DFT results

We ran r²SCAN+rVV10 on cubic radium dichloride (Fm-3m, No. 225) (spin-paired calculation) and found that its E_form is -2.94 eV per atom.
We ran r²SCAN on rhombohedral CaMn(BO3)2 (R-3, No. 148) and found that its E_form is -2.64 eV per atom.
We ran HSE06+D3 on triclinic Tl2Bi4PtO8 (P-1, No. 2) and found that its E_form is -0.89 eV per atom.
We ran r²SCAN on NdCoOsSi2 (I-4m2) and found that its E_form is -0.73 eV per atom.
We ran r²SCAN on monoclinic ThSiC2 (P2_1/c, No. 14) and found that its E_form is -0.29 eV per atom.
When trigonal Sr8Mn7VSe8O48 (P312, No. 149) is calculated with r²SCAN+U, the E_form is -1.86 eV per atom.
We ran r²SCAN on orthorhombic W7Re2B4C7 (Pmm2, No. 25) and found that its E_form is -0.23 eV per atom.
We ran r²SCAN+rVV10 on orthorhombic Cs2MgS2 (Ibam, No. 72) and found that its E_form is -1.55 eV per atom.
When monoclinic Li22Be10O21 (C2, No. 5) is calculated with r²SCAN, the E_form is -2.34 eV per atom.
When La2Ir2O7 (Fd-3m) is calculated with r²SCAN, the E_form is -2.21 eV per atom.
We ran r²SCAN+rVV10 on orthorhombic LiAl2O2N (Pmc2_1, No. 26) and found that its E_form is -2.54 eV per atom.
We ran r²SCAN on hexagonal Rh3PbSn2 (P6/mmm, No. 191) (spin-paired calculation) and found that its E_form is -0.40 eV per atom.